Simulation summary

According to G0W0 with the Bethe-Salpeter equation (from r2SCAN), monoclinic Mg5ZnO6 (#12) has a G0W0-BSE energy of the first direct exciton of 6.57 eV and a computed exciton binding energy included in the optical gap of 0.65 eV. According to r2SCAN, triclinic Ag4TeSe5 (#1) has a volume per atom of 26.3 Å3/atom. According to r2SCAN, a tetragonal CaWO4(001) slab has a semi-local DFT electron affinity (EA) of 3.20 eV and an IE (semilocal DFT) of 7.92 eV. At the PBEsol level, the (230) surface of MgGa2SiN4 (Pmn21) shows a surface energy γ of 1.82 J m⁻². At the r2SCAN level, cubic CdZn3Se4 (#215) shows an ε_elec from r2SCAN of 6.46. At the r2SCAN level, the (101) surface of AgPd2PtS4 (P42/m) shows a surface energy γ of 0.77 J m⁻². According to r2SCAN+rVV10, orthorhombic Cu2SiTeS2 (#44) has a compression modulus of 79 GPa. According to r2SCAN, a Fe_i center in cubic TaW (#227) has a volume occupied by a single inserted Fe atom of 18.7 Å3 and a ΔM_tot of the cell on adding one Fe atom of 0.00 μ_B. At the r2SCAN level, the (001) surface of LiCuO (I4/mmm) shows a surface energy γ of 0.56 J m⁻². According to r2SCAN, a cubic Cu3As(210) slab (#221) has a surface energy γ of 0.84 J m⁻². According to r2SCAN+rVV10, a Va_In⁰ center in rhombohedral InGeSe (#166) (In-rich) has a defect formation energy of 2.74 eV. At the r2SCAN+rVV10 level, Co2VTe2 (Pnma) shows a volume per atom of 18.6 Å3/atom. At the r2SCAN+D4 level, Sb3Se4 (C2/m) shows a formation energy per atom of -0.18 eV per atom. According to r2SCAN, a triclinic In17WMo3O36(01-2) slab (#1) has a surface energy γ of 0.80 J m⁻². At the r2SCAN level, the (100) surface of ScHf2Sb (I-4) shows a work function φ of 3.38 eV. According to r2SCAN, a tetragonal Ti5GaSb2(110) slab (#140) has a surface energy γ of 1.52 J m⁻². According to r2SCAN+rVV10, K3Ta(O2)4 (I-42m) has a mass density of 4.04 g/cm³, an energy relative to competing phases of 129 meV per atom and a cohesive energy of 4.45 eV per atom. According to r2SCAN, a hexagonal Nb4AlC3(10-12) slab (#194) has a surface energy γ of 2.34 J m⁻². At the r2SCAN level, Y2IrGe2 (C2/m) shows a volume per atom of 20.7 Å3/atom. According to r2SCAN, orthorhombic LuNiGa (#62) has a mass density of 10.01 g/cm³, an energy relative to competing phases of -33 meV per atom, a cohesive energy of 4.61 eV per atom and a density of states at the Fermi energy of 0.55 per eV per atom. According to r2SCAN, the (111) surface of FeN (F-43m) (remark: may be polar) has a surface energy γ of 1.68 J m⁻². According to RPBE, a monoclinic TlAs(60-1) slab (#12) has a work function φ of 3.05 eV. At the r2SCAN+rVV10 level, AgZn2GaSe4 (I-42m) shows a formation energy per atom of -0.66 eV per atom. At the r2SCAN+U level, triclinic Mn24Si8O32ClF15 (#1) shows a magnetic moment per atom of 0.00 μB per atom. At the PBEsol level, monoclinic Sc5SiTe5 (#12) shows a Wulff-shape surface energy Σγ_hkl A_hkl/ΣA_hkl of 0.52 J m⁻², a fractional area of the dominant set of symmetry-equivalent faces on the Wulff polyhedron of 38 %, an equilibrium morphology flatness of 1.111, an elongation of the equilibrium crystal shape of 1.15, a Wulff crystal sphericity of 0.83 and a formation energy at a particle size of 5 nm of -1.040 eV per atom. At the r2SCAN level, orthorhombic Mn3Zn5 (#65) shows an energy of the FM state above the lowest magnetic order (collinear or noncollinear) of 1 meV per magnetic atom. At the HSE06 level, trigonal In3PS3 (#156) shows a computed electronic band gap of 1.42 eV. According to r2SCAN+rVV10, CuZnAuSnSe4 (I-4) has a mass density of 6.55 g/cm³, an energy relative to competing phases of 81 meV per atom and a cohesive energy of 3.34 eV per atom. At the r2SCAN level, tetragonal HoNbGe (#129) shows a mass density of 8.77 g/cm³, an energy relative to competing phases of -37 meV per atom and a density of states at the Fermi energy of 0.35 per eV per atom. According to HSE06, monoclinic NaGdI4 (#13) has a computed direct band gap of 3.96 eV. At the r2SCAN level, the (211) surface of Ta3Ru5B2 (P4/mbm) shows a surface energy γ of 3.20 J m⁻². At the the study of adsorption in BEEF-vdW (on RPBE's structures) level, a tetragonal Ta2Se(001) slab (#129) shows a Bayesian error estimate σ for the adsorption energy of hydrogen (BEEF-vdW) of 0.09 eV.